Relaxed structures from a DFT study of Ca on Ga's site in Ga7AlAs8 (F-43m)

They can include metastable forms and reference structures, such as a clean host or a free molecule. Learned potentials proposed many of the starting structures, and made any amorphous part.

A periodic cell (Al4As32CaGa27, charge -1), relaxed in r2SCAN with forces of up to 0.13 eV/Å left:
64
Lattice="0 11.3396 0 -11.3396 0 0 0 0 11.3396" pbc="T T T"
Ga -2.877 2.902 0.005
Ga -8.438 8.462 0.006
Ca -0.165 11.168 0.131
As -7.081 1.427 1.408
As -9.913 4.262 1.41
As -4.279 4.293 1.421
As -7.045 7.059 1.419
As -1.404 7.114 1.4
As -4.227 9.934 1.401
As -1.574 1.638 1.574
As -9.7 9.764 1.577
Ga -5.668 2.841 2.829
Ga -8.498 5.673 2.831
Ga -2.826 5.7 2.821
Ga -5.645 8.514 2.822
Ga -2.867 0.061 2.865
Ga -0.005 2.901 2.875
Ga -11.278 8.473 2.866
Ga -8.439 11.335 2.876
As -9.922 1.418 4.242
As -1.403 9.937 4.225
As -4.295 1.425 4.293
As -7.085 4.254 4.251
As -1.425 4.292 4.273
As -9.917 7.044 4.294
As -4.253 7.088 4.252
As -7.047 9.918 4.275
Ga -2.824 8.517 5.641
Al -11.338 0.002 5.665
Ga -5.69 0.002 5.681
Ga -8.505 2.835 5.664
Ga -2.831 2.841 5.667
Ga 0 5.646 5.68
Al -5.671 5.671 5.668
Ga -8.499 8.508 5.665
As -1.422 7.054 7.037
As -4.284 9.92 7.039
As -7.082 1.424 7.079
As -1.411 1.425 7.08
As -9.916 4.257 7.08
As -4.254 4.256 7.082
As -7.085 7.087 7.084
As -9.914 9.927 7.079
Ga -0.006 8.453 8.433
Ga -2.886 11.336 8.434
Ga -8.501 0.04 8.498
Ga -11.299 2.838 8.5
Ga -5.665 2.835 8.502
Ga -8.506 5.674 8.503
Ga -2.831 5.671 8.497
Ga -5.668 8.51 8.497
As -1.603 9.738 9.678
As -4.246 1.419 9.922
As -9.882 1.456 9.883
As -7.085 4.254 9.912
As -1.409 4.259 9.911
As -4.305 7.036 9.912
As -9.921 7.096 9.922
As -7.082 9.93 9.912
Al -5.666 0.001 11.337
Ga -8.503 2.839 11.301
Ga -5.692 5.644 11.338
Al -11.338 5.674 11.336
Ga -2.88 8.461 11.277

A periodic cell (Al4As32CaGa27, charge +1), relaxed in r2SCAN with forces of up to 0.23 eV/Å left:
64
Lattice="0 11.3396 0 -11.3396 0 0 0 0 11.3396" pbc="T T T"
Ga -2.846 2.963 0.02
Ga -8.499 8.56 0.032
Al -5.639 11.335 0
Ca -0.84 11.286 0.042
As -7.07 1.41 1.398
As -9.85 4.303 1.393
As -4.325 4.317 1.43
As -7.07 7.143 1.425
As -1.385 7.084 1.415
As -4.16 9.948 1.39
As -9.976 9.968 1.367
As -1.632 1.853 1.833
Ga -5.682 2.836 2.834
Ga -8.449 5.702 2.839
Ga -2.823 5.685 2.814
Ga -11.263 8.513 2.82
Ga -5.592 8.514 2.823
Ga -8.502 11.305 2.777
Ga -2.852 0.043 2.949
Ga -11.136 2.948 2.933
As -7.073 9.911 4.193
As -1.385 9.921 4.247
As -9.845 1.403 4.282
As -4.323 1.431 4.316
As -7.067 4.265 4.261
As -1.428 4.28 4.271
As -9.903 7.078 4.259
As -4.23 7.08 4.253
Ga -8.449 8.497 5.636
Ga -2.822 8.521 5.646
Al -11.32 0.002 5.654
Ga -5.759 0.001 5.672
Ga -8.446 2.839 5.699
Ga -2.822 2.825 5.678
Ga -11.291 5.666 5.674
Al -5.641 5.664 5.673
As -9.85 9.944 7.035
As -4.323 9.906 7.016
As -7.083 1.418 7.146
As -1.377 1.424 7.065
As -9.902 4.248 7.085
As -4.229 4.246 7.089
As -7.071 7.073 7.074
As -1.427 7.07 7.058
Ga -11.131 8.411 8.399
Ga -2.847 11.316 8.374
Ga -11.267 2.809 8.524
Ga -5.604 2.811 8.524
Ga -8.447 5.632 8.498
Ga -2.822 5.659 8.508
Ga -5.681 8.503 8.498
Ga -8.537 0.04 8.565
As -1.644 9.49 9.48
As -7.083 4.187 9.919
As -1.377 4.269 9.908
As -4.325 7.018 9.904
As -9.842 7.053 9.935
As -7.07 9.937 9.922
As -10.025 1.336 9.999
As -4.156 1.382 9.954
Ga -8.537 2.77 11.298
Al -11.32 5.679 11.332
Ga -5.759 5.662 11.337
Ga -2.86 8.382 11.303

A periodic cell (Al4As32CaGa27, atomic moments summing to 0.6 μB), relaxed in r2SCAN with forces of up to 0.21 eV/Å left:
64
Lattice="0 11.3396 0 -11.3396 0 0 0 0 11.3396" pbc="T T T"
Ga -2.864 2.938 0.005
Ga -8.482 8.52 0.015
Ca -0.584 11.229 0.081
As -7.063 1.416 1.408
As -9.875 4.276 1.397
As -4.303 4.313 1.42
As -7.067 7.114 1.423
As -1.389 7.098 1.412
As -9.869 9.905 1.432
As -4.201 9.941 1.399
As -1.639 1.773 1.744
Ga -5.667 2.841 2.832
Ga -8.468 5.682 2.832
Ga -2.816 5.685 2.822
Ga -11.256 8.497 2.839
Ga -5.615 8.51 2.828
Ga -8.483 11.324 2.816
Ga -2.871 0.034 2.918
Ga -11.224 2.927 2.913
As -7.068 9.915 4.222
As -1.389 9.925 4.237
As -9.879 1.408 4.268
As -4.31 1.425 4.31
As -7.07 4.26 4.257
As -1.409 4.287 4.276
As -9.895 7.063 4.273
As -4.231 7.083 4.255
Ga -2.814 8.515 5.649
Ga -5.737 0.001 5.674
Ga -8.474 2.839 5.681
Ga -2.82 2.835 5.668
Ga -11.315 5.662 5.674
Al -5.649 5.667 5.67
Ga -8.468 8.505 5.654
Al -11.326 11.338 5.66
As -1.409 7.061 7.048
As -4.303 9.915 7.021
As -7.087 1.422 7.118
As -1.388 1.425 7.07
As -9.905 4.255 7.082
As -4.233 4.252 7.085
As -7.07 7.079 7.078
As -9.872 9.942 7.06
Ga -11.22 8.425 8.408
Ga -2.869 11.337 8.397
Ga -8.512 0.038 8.548
Ga -11.277 2.821 8.513
Ga -5.633 2.828 8.508
Ga -8.475 5.656 8.499
Ga -2.819 5.668 8.501
Ga -5.667 8.504 8.496
As -1.662 9.571 9.545
As -4.199 1.406 9.933
As -7.089 4.216 9.915
As -1.388 4.265 9.909
As -4.312 7.023 9.912
As -9.88 7.07 9.929
As -7.065 9.928 9.919
As -9.966 1.378 9.959
Al -5.649 0.001 11.333
Ga -8.515 2.789 11.302
Al -11.327 5.674 11.336
Ga -5.739 5.66 11.338
Ga -2.878 8.416 11.311

A periodic cell (Al4As32CaGa27, charge -1), relaxed in r2SCAN:
64
Lattice="0 11.3396 0 -11.3396 0 0 0 0 11.3396" pbc="T T T"
Ga -5.671 5.67 0
Al -5.675 11.335 0.001
As -1.558 1.281 1.236
As -9.791 4.392 1.279
As -7.084 1.421 1.408
As -4.242 4.257 1.41
As -7.066 7.111 1.416
As -1.415 7.088 1.409
As -9.919 9.93 1.411
As -4.282 9.895 1.412
Ga -5.664 2.839 2.828
Ga -8.478 5.697 2.805
Ga -11.338 8.51 2.829
Ga -5.666 8.499 2.833
Ga -8.453 11.305 2.847
Ga -2.86 11.316 2.786
Ca -11.329 2.776 2.882
Ga -2.873 5.725 2.852
As -4.236 1.424 4.244
As -7.084 4.259 4.247
As -9.918 7.09 4.248
As -1.414 9.939 4.243
As -4.285 7.113 4.263
As -7.051 9.895 4.251
As -9.731 1.229 4.439
As -1.551 4.428 4.382
Ga -5.658 0.009 5.659
Ga -8.454 2.822 5.702
Ga -2.858 2.883 5.69
Al -5.675 5.667 5.673
Ga -0.017 5.719 5.704
Ga -8.502 8.508 5.667
Ga -2.831 8.517 5.658
Al -11.309 11.296 5.712
As -7.052 1.417 7.111
As -1.413 1.426 7.07
As -9.919 4.257 7.079
As -4.28 4.258 7.111
As -7.087 7.089 7.088
As -1.419 7.122 7.109
As -9.919 9.888 7.12
As -4.249 9.928 7.082
Ga -8.503 0.002 8.498
Ga -2.83 0.011 8.493
Ga -11.338 2.839 8.5
Ga -5.668 2.837 8.505
Ga -8.506 5.673 8.507
Ga -2.831 5.671 8.498
Ga -11.333 8.496 8.509
Ga -5.665 8.507 8.502
As -9.918 1.419 9.92
As -4.289 1.406 9.891
As -7.064 4.253 9.899
As -1.417 4.259 9.92
As -9.928 7.101 9.907
As -4.25 7.085 9.923
As -7.087 9.922 9.919
As -1.42 9.895 9.884
Ga -2.877 2.815 11.28
Ga -8.478 2.865 11.311
Al -11.314 5.691 11.316
Ga -8.506 8.502 11.333
Ga -2.832 8.509 11.338
Ga -0.019 11.301 11.287

A periodic cell (Al4As32CaGa27, charge +1), relaxed in r2SCAN with forces of up to 0.21 eV/Å left:
64
Lattice="0 11.3396 0 -11.3396 0 0 0 0 11.3396" pbc="T T T"
Al -5.684 0.006 0.019
Ga -8.537 2.907 0.018
Ga -8.522 8.566 0.01
Al -11.313 5.634 0.067
As -1.824 1.214 1.007
As -7.08 1.454 1.405
As -4.279 4.323 1.424
As -7.145 7.093 1.413
As -1.411 7.101 1.421
As -4.319 9.85 1.408
As -9.949 10.014 1.447
As -9.998 4.164 1.486
Ga -5.663 2.85 2.824
Ga -8.565 5.641 2.788
Ga -5.666 8.407 2.837
Ga -11.336 8.527 2.83
Ga -2.946 11.316 2.799
Ca -0.007 2.025 2.882
Ga -2.782 5.671 2.874
Ga -8.378 11.329 2.869
As -4.258 1.443 4.249
As -1.374 4.193 4.207
As -7.042 4.322 4.224
As -9.924 7.098 4.241
As -1.39 10.003 4.22
As -4.202 7.086 4.272
As -7.017 9.843 4.265
As -9.492 1.16 4.701
Ga -0.041 5.671 5.614
Ga -5.659 0.012 5.654
Ga -2.829 2.906 5.657
Ga -8.41 3.03 5.748
Al -5.644 5.707 5.685
Ga -8.499 8.495 5.678
Ga -2.826 8.574 5.655
Al -11.309 11.287 5.8
As -1.429 7.099 7.034
As -7.071 1.405 7.101
As -1.417 1.442 7.079
As -9.936 4.329 7.113
As -4.26 4.266 7.096
As -7.079 7.095 7.101
As -4.253 9.947 7.088
As -9.91 9.838 7.165
Ga -8.512 0.002 8.514
Ga -2.819 0.022 8.492
Ga -11.335 2.847 8.487
Ga -5.673 2.873 8.505
Ga -8.503 5.723 8.546
Ga -2.839 5.716 8.473
Ga -11.337 8.408 8.521
Ga -5.669 8.526 8.504
As -9.918 1.446 9.905
As -4.287 1.4 9.893
As -7.09 4.261 9.919
As -1.394 4.316 9.873
As -4.265 7.093 9.914
As -7.083 9.942 9.923
As -1.436 9.853 9.858
As -9.929 7.078 9.994
Ga -2.937 3.019 11.217
Ga -0.032 11.33 11.225
Ga -5.711 5.716 11.335
Ga -2.841 8.498 11.338

A periodic cell (Al4As32CaGa27, atomic moments summing to 0.6 μB), relaxed in r2SCAN with forces of up to 0.17 eV/Å left:
64
Lattice="0 11.3396 0 -11.3396 0 0 0 0 11.3396" pbc="T T T"
Al -5.68 0.007 0.009
Ga -8.521 2.897 0
Al -11.32 5.649 0.044
As -1.721 1.22 1.089
As -7.084 1.445 1.406
As -9.947 4.228 1.435
As -4.266 4.294 1.414
As -7.116 7.09 1.411
As -1.42 7.1 1.417
As -4.311 9.867 1.411
As -9.931 9.97 1.424
Ga -5.666 2.848 2.827
Ga -8.548 5.668 2.791
Ga -5.667 8.433 2.835
Ga -11.336 8.517 2.827
Ga -8.404 11.305 2.843
Ga -2.914 11.306 2.797
Ca -0.011 2.276 2.932
Ga -2.823 5.684 2.857
As -4.248 1.437 4.245
As -7.068 4.302 4.228
As -1.401 9.97 4.229
As -1.435 4.286 4.262
As -9.927 7.1 4.252
As -4.231 7.093 4.268
As -7.026 9.863 4.256
As -9.55 1.131 4.639
Ga -5.663 0.016 5.657
Ga -8.418 2.947 5.738
Ga -2.845 2.906 5.671
Al -5.66 5.69 5.677
Ga -0.037 5.686 5.652
Ga -8.502 8.505 5.673
Ga -2.832 8.553 5.658
Al -11.322 11.272 5.777
As -7.058 1.423 7.112
As -1.419 1.438 7.074
As -9.932 4.299 7.095
As -4.273 4.269 7.107
As -7.083 7.094 7.091
As -1.43 7.107 7.064
As -4.256 9.944 7.085
As -9.918 9.85 7.16
Ga -8.506 0.005 8.506
Ga -2.83 0.02 8.493
Ga -11.337 2.844 8.491
Ga -5.671 2.852 8.51
Ga -8.504 5.699 8.522
Ga -2.838 5.697 8.488
Ga 0 8.43 8.525
Ga -5.671 8.519 8.502
As -9.917 1.437 9.908
As -4.289 1.413 9.893
As -7.083 4.262 9.911
As -1.404 4.293 9.894
As -4.26 7.096 9.918
As -7.086 9.935 9.924
As -1.427 9.874 9.868
As -9.93 7.07 9.965
Ga -2.915 2.934 11.238
Ga -0.014 11.312 11.247
Ga -5.692 5.695 11.332
Ga -8.514 8.53 11.338
Ga -2.838 8.508 11.336

A periodic cell (Al4As32CaGa27, atomic moments summing to 0.6 μB), relaxed in r2SCAN with forces of up to 0.12 eV/Å left:
64
Lattice="0 11.3396 0 -11.3396 0 0 0 0 11.3396" pbc="T T T"
Ga -8.485 2.878 -0.001
Al -11.293 5.639 0.021
Al -5.67 11.315 0.01
As -1.792 1.09 1.022
As -7.073 1.409 1.411
As -9.896 4.247 1.406
As -4.244 4.265 1.428
As -7.094 7.058 1.408
As -1.398 7.07 1.409
As -4.305 9.829 1.411
As -9.915 9.93 1.429
Ca -0.037 2.28 2.763
Ga -5.655 2.817 2.827
Ga -8.502 5.639 2.808
Ga -5.66 8.402 2.838
Ga -11.326 8.484 2.83
Ga -2.919 11.253 2.833
Ga -2.79 5.66 2.867
Ga -8.403 11.276 2.865
As -1.402 4.237 4.243
As -7.05 4.258 4.245
As -9.902 7.067 4.246
As -1.39 9.929 4.242
As -4.233 1.414 4.256
As -4.22 7.058 4.265
As -7.016 9.836 4.259
As -9.624 1.181 4.542
Ga 0 5.635 5.638
Ga -8.413 2.879 5.731
Ga -2.81 2.878 5.671
Al -5.644 5.658 5.679
Ga -8.49 8.479 5.674
Ga -2.814 8.501 5.661
Al -11.292 11.264 5.75
Ga -5.645 11.321 5.661
As -7.041 1.387 7.109
As -1.396 1.404 7.071
As -4.253 4.236 7.099
As -9.907 4.254 7.093
As -7.067 7.067 7.089
As -1.404 7.052 7.054
As -9.902 9.838 7.145
As -4.233 9.907 7.082
Ga -11.327 2.817 8.492
Ga -5.657 2.823 8.499
Ga -8.487 5.667 8.513
Ga -2.825 5.664 8.486
Ga -11.316 8.4 8.498
Ga -5.655 8.492 8.5
Ga -8.492 11.322 8.505
Ga -2.807 11.329 8.486
As -9.9 1.418 9.914
As -4.279 1.375 9.885
As -7.058 4.237 9.901
As -1.389 4.263 9.899
As -9.906 7.053 9.944
As -4.245 7.065 9.915
As -1.412 9.829 9.853
As -7.074 9.905 9.919
Ga -2.911 2.908 11.237
Ga -11.322 11.258 11.23
Ga -5.668 5.66 11.334
Ga -8.495 8.498 11.338
Ga -2.825 8.476 11.336

A periodic cell (Al4As32CaGa27, charge -1), relaxed in r2SCAN with forces of up to 0.12 eV/Å left:
64
Lattice="0 11.3396 0 -11.3396 0 0 0 0 11.3396" pbc="T T T"
Al -11.33 5.659 0.007
Al -5.681 11.33 -0.001
As -1.55 1.298 1.238
As -9.867 4.315 1.349
As -7.089 1.421 1.404
As -4.249 4.259 1.406
As -7.08 7.097 1.41
As -1.423 7.095 1.408
As -9.927 9.935 1.401
As -4.294 9.884 1.409
Ga -5.671 2.839 2.826
Ga -8.502 5.68 2.789
Ga -2.873 5.72 2.842
Ga -11.338 8.512 2.827
Ga -5.664 8.468 2.835
Ga -8.438 11.284 2.833
Ga -2.87 11.319 2.771
Ca -11.325 2.644 3.015
As -4.243 1.426 4.239
As -7.091 4.26 4.242
As -9.916 7.094 4.243
As -7.039 9.874 4.242
As -1.417 9.942 4.236
As -4.278 7.098 4.267
As -1.546 4.424 4.363
As -9.652 1.139 4.523
Ga -5.668 0.01 5.652
Ga -8.438 2.829 5.719
Ga -2.867 2.893 5.685
Al -5.682 5.663 5.673
Ga -0.028 5.729 5.691
Ga -8.507 8.512 5.668
Ga -2.833 8.519 5.655
Al -11.315 11.267 5.736
As -7.041 1.42 7.129
As -1.415 1.428 7.061
As -9.927 4.264 7.067
As -4.291 4.256 7.118
As -7.091 7.086 7.084
As -1.427 7.12 7.11
As -9.936 9.854 7.15
As -4.258 9.928 7.072
Ga -2.835 0.008 8.479
Ga -11.337 2.837 8.492
Ga -5.664 2.83 8.53
Ga -8.51 5.671 8.502
Ga -2.839 5.672 8.497
Ga -11.337 8.457 8.543
Ga -5.673 8.508 8.496
Ga -8.509 11.337 8.494
As -9.919 1.421 9.914
As -4.278 1.397 9.902
As -7.078 4.254 9.906
As -1.42 4.256 9.911
As -9.93 7.062 9.94
As -4.26 7.086 9.917
As -7.094 9.92 9.918
As -1.429 9.892 9.879
Ga -2.875 2.823 11.281
Ga -8.5 2.876 11.325
Ga -5.677 5.67 11.334
Ga -8.512 8.5 11.332
Ga -2.84 8.508 11.331
Ga -0.031 11.308 11.274

A periodic cell (Al8As64CaGa55, atomic moments summing to 0.6 μB), relaxed in r2SCAN:
128
Lattice="-11.3396 0 11.3396 0 11.3396 11.3396 -11.3396 11.3396 0" pbc="T T T"
As -1.462 1.355 1.374
As -4.252 4.228 1.408
As -7.089 7.076 1.413
As -9.922 9.915 1.415
Ga -2.906 5.704 2.83
Ga -8.497 11.312 2.856
As -4.257 1.387 4.24
As -9.924 7.074 4.248
As -7.087 4.239 4.252
As -4.298 7.123 4.251
As -12.754 9.919 4.253
As -7.079 9.904 4.252
As -9.833 12.649 4.335
As -1.701 4.475 4.525
Al -5.678 5.663 5.662
Ga -8.508 8.495 5.667
Ga -2.838 8.498 5.667
Al -11.307 11.314 5.669
Ga -5.672 11.331 5.669
Ga -14.241 14.116 5.73
Ga -8.484 14.116 5.682
Ga -11.349 17.043 5.734
As -7.087 1.401 7.088
As -9.925 4.237 7.084
As -4.287 4.251 7.112
As -12.759 7.076 7.088
As -7.091 7.077 7.082
As -1.422 7.126 7.135
As -15.592 9.905 7.082
As -9.926 9.904 7.09
As -4.254 9.916 7.087
As -12.75 12.728 7.085
As -7.062 12.747 7.112
As -9.919 15.57 7.08
Ga -8.509 5.659 8.497
Ga -11.341 8.507 8.488
Ga -5.673 8.491 8.502
Ga -14.175 11.322 8.502
Ga -8.503 11.322 8.497
Ga -2.836 11.331 8.507
Ga -17.009 14.151 8.505
Ga -11.345 14.162 8.498
Ga -5.661 14.17 8.507
Ga -14.171 16.992 8.51
Ga -8.509 16.995 8.5
As -9.927 1.393 9.919
As -12.757 4.235 9.934
As -7.06 4.247 9.893
As -15.591 7.07 9.919
As -9.918 7.118 9.88
As -4.25 7.077 9.921
As -18.423 9.91 9.923
As -12.76 9.907 9.921
As -7.083 9.917 9.922
As -1.419 9.91 9.921
As -15.592 12.74 9.917
As -9.923 12.743 9.915
As -4.269 12.747 9.906
As -12.752 15.58 9.925
As -7.088 15.583 9.921
As -9.92 18.415 9.92
Al -11.322 5.702 11.279
Ga -14.173 8.486 11.34
Ga -8.5 8.495 11.332
Al -17.007 11.33 11.336
Ga -11.341 11.327 11.335
Al -5.668 11.334 11.335
Ga -0.029 11.324 11.345
Ga -19.793 14.131 11.288
Ga -2.836 14.113 11.33
Ga -14.175 14.16 11.333
Ga -8.505 14.162 11.337
Ga -17.004 16.997 11.341
Al -11.34 17.005 11.337
Ga -5.669 16.996 11.34
Ga -14.174 19.833 11.342
Ga -8.508 19.834 11.339
As -9.69 4.442 12.508
As -15.592 9.912 12.746
As -4.262 9.909 12.75
As -9.926 15.583 12.749
As -12.753 7.06 12.758
As -7.044 7.12 12.753
As -9.924 9.906 12.754
As -18.422 12.733 12.759
As -12.757 12.744 12.755
As -7.088 12.743 12.755
As -15.591 15.577 12.755
As -12.756 18.415 12.757
Ga -2.829 11.312 14.137
Ca -11.319 3.112 14.238
Ga -17.024 8.514 14.161
Ga -11.343 8.488 14.174
Ga -14.176 11.324 14.172
Ga -8.505 11.327 14.172
Ga -17.016 14.165 14.172
Ga -11.337 14.165 14.172
Ga -5.67 14.162 14.176
Ga -19.783 17.029 14.154
Ga -14.175 17 14.172
Ga -8.505 16.996 14.171
Ga -11.342 19.84 14.174
Ga -16.989 19.851 14.18
As -9.925 7.059 15.583
As -12.753 9.912 15.593
As -7.091 9.906 15.593
As -15.592 12.746 15.589
As -9.922 12.743 15.59
As -18.428 15.576 15.598
As -12.758 15.58 15.591
As -15.592 18.415 15.592
Al -11.341 11.334 17.01
Ga -14.177 14.165 17.013
Ga -8.503 14.16 17.008
Al -17.011 16.999 17.004
Ga -11.341 17.001 17.01
Ga -19.848 19.825 17.008
Ga -14.167 19.832 16.999
Ga -17.013 22.662 17.007
As -9.923 9.913 18.418
As -12.757 12.746 18.428
As -15.595 15.588 18.423
As -18.428 18.41 18.424
Ga -14.168 16.988 19.848
Ga -17.011 19.829 19.843
Ga -19.846 22.659 19.843
Ga -11.341 14.166 19.851
Ga -22.667 19.858 19.865

A periodic cell (Al8As64CaGa55, charge -1), relaxed in r2SCAN:
128
Lattice="-11.3396 0 11.3396 0 11.3396 11.3396 -11.3396 11.3396 0" pbc="T T T"
Ga -5.666 5.666 0.001
As -1.546 1.289 1.283
As -4.244 4.254 1.414
As -7.085 7.091 1.411
As -9.923 9.932 1.413
Ga -5.665 2.839 2.83
Ga -8.502 5.674 2.831
Ga -11.341 8.513 2.83
Ga -2.864 5.702 2.859
Ga -8.467 11.309 2.851
As -4.246 1.423 4.245
As -9.92 7.094 4.25
As -4.278 7.111 4.25
As -12.755 9.935 4.244
As -7.06 9.896 4.244
As -7.083 4.259 4.25
As -1.555 4.393 4.385
As -9.752 12.582 4.425
Ga -5.664 0.008 5.659
Ga -8.502 2.841 5.665
Ga -2.865 2.868 5.695
Ga -11.335 5.675 5.668
Al -5.67 5.676 5.67
Ga -0.029 5.702 5.694
Ga -14.166 8.511 5.658
Ga -8.503 8.512 5.673
Ga -2.838 8.506 5.667
Al -11.316 11.309 5.699
Ga -5.673 11.339 5.669
Ga -8.468 14.155 5.698
As -7.086 1.419 7.082
As -9.92 4.256 7.089
As -4.279 4.255 7.106
As -12.757 7.089 7.084
As -7.087 7.088 7.082
As -1.415 7.115 7.108
As -15.588 9.926 7.082
As -9.931 9.899 7.11
As -4.253 9.926 7.084
As -12.754 12.764 7.073
As -7.06 12.763 7.112
As -9.924 15.595 7.075
Ga -8.508 0.006 8.503
Ga -11.342 2.838 8.509
Ga -5.666 2.837 8.501
Ga -14.168 5.665 8.504
Ga -8.503 5.678 8.507
Ga -2.839 5.674 8.498
Ga -17.009 8.508 8.5
Ga -11.335 8.503 8.505
Ga -5.673 8.507 8.502
Ga -8.504 11.335 8.497
Ga -2.838 11.342 8.504
Ga -14.166 11.351 8.497
Ga -11.341 14.179 8.495
As -9.924 1.42 9.924
As -7.063 4.249 9.894
As -12.757 4.254 9.929
As -15.59 7.088 9.92
As -9.93 7.109 9.901
As -4.253 7.088 9.921
As -18.424 9.928 9.919
As -12.758 9.924 9.919
As -7.089 9.926 9.921
As -1.414 9.9 9.893
As -15.591 12.757 9.92
As -9.92 12.76 9.915
As -4.278 12.76 9.899
As -12.758 15.6 9.916
As -7.086 15.596 9.917
As -9.921 18.428 9.92
Ga -8.475 2.86 11.308
Al -11.317 5.7 11.309
Ga -5.675 5.674 11.334
Ga -19.848 8.511 11.338
Ga -14.168 8.504 11.343
Ga -8.503 8.502 11.331
Ga -2.839 8.512 11.334
Al -17.008 11.345 11.339
Ga -11.335 11.34 11.333
Al -5.669 11.338 11.332
Ga -0.029 11.315 11.307
Ga -2.86 14.148 11.309
Ga -14.174 14.18 11.333
Ga -8.502 14.176 11.335
Al -11.341 17.014 11.333
As -9.772 4.412 12.595
As -18.427 12.758 12.75
As -7.082 12.758 12.749
As -12.757 18.432 12.747
As -12.757 7.08 12.754
As -7.063 7.114 12.759
As -15.591 9.926 12.751
As -9.92 9.92 12.753
As -4.279 9.903 12.755
As -12.755 12.758 12.752
As -15.594 15.597 12.752
As -9.921 15.598 12.75
Ga -8.475 5.699 14.147
Ga -2.862 11.315 14.139
Ga -17.003 8.505 14.172
Ga -11.342 8.499 14.17
Ga -5.667 8.507 14.171
Ga -14.175 11.339 14.172
Ga -8.503 11.344 14.168
Ca -22.628 14.161 14.194
Ga -17.016 14.177 14.171
Ga -11.336 14.178 14.17
Ga -14.174 17.017 14.168
As -9.924 7.083 15.588
As -12.757 9.923 15.59
As -7.088 9.926 15.589
As -15.595 12.758 15.59
As -9.923 12.758 15.591
As -18.429 15.597 15.589
As -12.757 15.596 15.59
As -15.592 18.428 15.592
Ga -8.509 8.504 17.003
Al -11.343 11.341 17.006
Ga -14.175 14.175 17.01
Al -17.009 17.007 17.002
As -9.921 9.928 18.42
As -12.756 12.757 18.425
As -15.591 15.598 18.423
As -18.424 18.427 18.42
Ga -11.335 8.508 19.839
Ga -17.003 14.176 19.842
Ga -19.848 17.01 19.836

A periodic cell (Al8As64CaGa55, charge -1), relaxed in r2SCAN:
128
Lattice="-11.3396 0 11.3396 0 11.3396 11.3396 -11.3396 11.3396 0" pbc="T T T"
Ga -5.669 5.668 -0.001
As -1.543 1.289 1.287
As -4.249 4.253 1.412
As -7.088 7.088 1.411
As -9.925 9.928 1.409
Ga -5.668 2.84 2.832
Ga -11.342 8.514 2.831
Ga -8.457 11.292 2.847
Ga -2.872 5.703 2.857
Ca -11.282 14.133 2.911
As -4.248 1.419 4.245
As -9.924 7.09 4.247
As -12.756 9.935 4.248
As -7.087 4.257 4.25
As -4.281 7.108 4.255
As -7.056 9.885 4.251
As -1.567 4.396 4.391
As -9.71 12.54 4.462
Ga -5.667 0.008 5.66
Ga -8.506 2.84 5.665
Ga -2.878 2.871 5.7
Ga -11.34 5.673 5.667
Al -5.681 5.678 5.671
Ga -0.035 5.708 5.697
Ga -14.166 8.51 5.659
Ga -8.51 8.507 5.676
Ga -2.84 8.507 5.668
Al -11.318 11.301 5.71
Ga -5.674 11.34 5.67
Ga -8.456 14.158 5.711
As -7.091 1.417 7.083
As -9.927 4.251 7.086
As -4.292 4.259 7.11
As -12.76 7.084 7.086
As -7.095 7.087 7.089
As -1.423 7.116 7.115
As -15.59 9.925 7.08
As -9.936 9.887 7.12
As -4.259 9.922 7.086
As -12.761 12.764 7.072
As -7.054 12.757 7.124
As -9.928 15.594 7.075
Ga -11.345 2.835 8.511
Ga -5.673 2.833 8.505
Ga -8.509 5.669 8.507
Ga -2.844 5.671 8.504
Ga -17.009 8.507 8.501
Ga -11.336 8.491 8.517
Ga -5.678 8.506 8.505
Ga -14.167 11.347 8.496
Ga -8.507 11.331 8.501
Ga -2.841 11.34 8.503
Ga -11.345 14.177 8.496
As -9.924 1.416 9.923
As -7.067 4.249 9.899
As -12.756 4.252 9.932
As -15.591 7.087 9.918
As -9.925 7.1 9.907
As -4.259 7.086 9.922
As -18.422 9.927 9.92
As -12.76 9.92 9.922
As -7.09 9.922 9.925
As -1.422 9.898 9.897
As -15.59 12.755 9.92
As -9.925 12.758 9.915
As -4.275 12.753 9.905
As -12.757 15.598 9.921
As -7.088 15.595 9.917
As -9.921 18.428 9.916
Ga -8.483 2.859 11.311
Al -11.32 5.696 11.316
Ga -5.675 5.671 11.338
Ga -14.172 8.503 11.344
Ga -8.506 8.501 11.337
Ga -2.844 8.505 11.336
Al -17.011 11.348 11.34
Ga -11.34 11.341 11.334
Al -5.678 11.343 11.336
Ga -0.033 11.315 11.305
Ga -2.86 14.147 11.311
Ga -14.175 14.178 11.334
Ga -8.507 14.177 11.334
Al -11.343 17.02 11.332
As -9.798 4.385 12.615
As -15.596 9.924 12.748
As -4.286 9.901 12.749
As -9.928 15.599 12.746
As -12.761 7.078 12.758
As -7.065 7.11 12.759
As -9.927 9.92 12.755
As -18.432 12.757 12.751
As -12.758 12.757 12.754
As -7.09 12.761 12.754
As -15.595 15.592 12.754
As -12.759 18.43 12.752
Ga -8.481 5.692 14.144
Ga -2.866 11.311 14.135
Ga -17.001 8.501 14.174
Ga -11.347 8.499 14.173
Ga -5.67 8.505 14.174
Ga -14.178 11.335 14.171
Ga -8.507 11.341 14.167
Ga -17.019 14.174 14.172
Ga -11.337 14.178 14.169
Ga -14.175 17.012 14.169
Ga -8.505 17.01 14.169
As -9.927 7.08 15.586
As -12.757 9.925 15.592
As -7.092 9.924 15.59
As -15.596 12.756 15.588
As -9.924 12.758 15.589
As -18.429 15.596 15.591
As -12.758 15.592 15.589
As -15.591 18.425 15.592
Ga -8.513 8.503 17.003
Al -11.346 11.347 17.006
Ga -14.179 14.175 17.009
Al -17.012 17.011 17.002
As -9.927 9.929 18.415
As -12.76 12.758 18.425
As -15.596 15.597 18.42
As -18.427 18.428 18.42
Ga -11.339 8.511 19.84
Ga -8.51 11.34 19.842
Ga -16.998 14.173 19.85
Ga -19.849 17.008 19.835
Ga -14.17 17 19.845
Ga -19.847 19.849 22.675
